DFT results

compound	case	method	remark	result
reaction Co(acac)2* → Co(CH3C(O)CHC(CH2)O)(acac)* + H* on Co/Si-terminated CoSi(100) precovered with 5.1 CH3 per nm²	1.56 nm² cell, acac: acetylacetonate	optB88-vdW//rev-vdW-DF2	the same calculation in rev-vdW-DF2 missed its lab check on clean surfaces' barriers; any barrier to entering the layer is left out	ETS − E(gas-phase reactant) -0.12 eV
dissociation of adsorbed MoOCl3 into adsorbed MoOCl2 and Cl on CH3-precovered Mo(110) (7.1 CH3 per nm²)	1.12 nm² cell	rev-vdW-DF2	this method missed its lab check on clean surfaces' barriers; the barrier may be too high, as the path starts above the reactants' lowest state; the saddle has no imaginary mode on a rigid slab; the layer rearranges into a higher form than its reference, and a lower one may exist; an earlier saddle may be higher	ETS − E(gas-phase reactant) -1.65 eV; transition-state destabilisation relative to the clean surface, both energies referenced to the gas (positive = less stable) 3.51 eV
reaction Rh(cod)(Cp)* → Rh(Cp)* + cod* on Rh(111) precovered with 5.1 H per nm²	1.57 nm² cell, cod: 1,5-cyclooctadiene	RPBE//rev-vdW-DF2	any barrier to entering the layer is left out; DFT didn't follow the whole path	ETS − E(gas-phase reactant) 2.26 eV
CH3CH(CH3)OH* decomposition to CH3CH(CH2)OH* and H* on the (0001) face of ruthenium carrying 2.5 acetylacetonate groups per square nanometer	1.59 nm² cell, acac: acetylacetonate	r2SCAN+rVV10//rev-vdW-DF2	the same calculation in rev-vdW-DF2 missed its lab check on clean surfaces' barriers; any barrier to entering the layer is left out	ETS − E(gas-phase reactant) -0.08 eV
the reaction SiH2I2* → SiH2I* + I* on Si-terminated Mo3Si(110) precovered with 17.0 O per nm²	1.35 nm² cell	rev-vdW-DF2	this method missed its lab check on clean surfaces' barriers; the layer has a lower arrangement that the search missed; the surface itself rearranges; counts from the reactant's rearranged layer; the top may be too high, as its layer is in a higher form than the reactant's; the search may have missed a lower arrangement of the layer; may include a further rebuilding of the surface; any barrier to entering the layer is left out; only an estimate, as no saddle converged	ETS − E(gas-phase reactant) 0.09 eV
WO2Cl2* → WOCl2* + O* step on Si-terminated t-WSi2(112) at a N(CH3)2 precoverage of 4.0 nm⁻²	1.24 nm² cell	rev-vdW-DF2	this method missed its lab check on clean surfaces' barriers; the surface itself rearranges; the layer rearranges into a higher form than its reference, and a lower one may exist; any barrier to entering the layer is left out	ETS − E(gas-phase reactant) -0.54 eV
SiCl2F2(ads) → SiClF2(ads) + Cl(ads) on CoSi2(110) with mixed Co/Si termination	-	RPBE//rev-vdW-DF2	-	ETS − E(gas-phase reactant) 1.09 eV
CH3CH2I* dissociation to CH2CH2I* + H* on F/Ir(111) with 11.6 F atoms/nm²	1.03 nm² cell	optB88-vdW//rev-vdW-DF2	the same calculation in rev-vdW-DF2 missed its lab check on clean surfaces' barriers; any barrier to entering the layer is left out	ETS − E(gas-phase reactant) -1.39 eV
reaction AlCl3* → AlCl2* + Cl* on Al/Ni-terminated NiAl(110) precovered with 3.7 (Cp) per nm²	1.64 nm² cell	optB88-vdW//rev-vdW-DF2	the same calculation in rev-vdW-DF2 missed its lab check on clean surfaces' barriers; the saddle has no imaginary mode on a rigid slab; any barrier to entering the layer is left out	ETS − E(gas-phase reactant) 0.00 eV
AlCl3* dissociation to AlCl2* + Cl* at the (0001) surface of cobalt	-	rev-vdW-DF2	this method missed its lab check; it probably has a faster way to split; an earlier saddle may be higher; a reactant or product has no intact minimum	ETS − E(gas-phase reactant) -1.82 eV
reaction Ni(iPr-dad)2* → Ni(CH3CH(CH3)NCHCHNC(CH3)CH3)(iPr-dad)* + H* on Ni/Si-terminated NiSi(111) precovered with 3.9 CH3 per nm²	1.54 nm² cell, iPr-dad: 1,4-diisopropyl-1,4-diazabutadiene	rev-vdW-DF2	this method missed its lab check on clean surfaces' barriers; any barrier to entering the layer is left out	ETS − E(gas-phase reactant) -0.22 eV
CH4* → CH3* + H* on Si-terminated NbSi2(10-12) with 15.6 Si/nm² preadsorbed	1.53 nm² cell	rev-vdW-DF2	this method missed its lab check on clean surfaces' barriers; the layer has a lower arrangement that the search missed; the layer is metastable	ETS − E(gas-phase reactant) 1.72 eV; transition-state destabilisation relative to the clean surface, both energies referenced to the gas (positive = less stable) 0.75 eV
the reaction SiH2Cl2* → SiH2Cl* + Cl* on Si-terminated C54-TiSi2(111) precovered with 5.9 I per nm²	1.36 nm² cell	optB88-vdW//rev-vdW-DF2	the same calculation in rev-vdW-DF2 missed its lab check on clean surfaces' barriers; the layer has a lower arrangement that the search missed; the surface itself rearranges; counts from the reactant's rearranged layer; the saddle is mainly another motion than the bond's breaking	ETS − E(gas-phase reactant) 0.92 eV
F atom transfer from adsorbed SiClF3 to the Si-terminated Mo5Si3(110) surface, leaving SiClF2*	-	RPBE//rev-vdW-DF2	DFT didn't follow the whole path	ETS − E(gas-phase reactant) 1.20 eV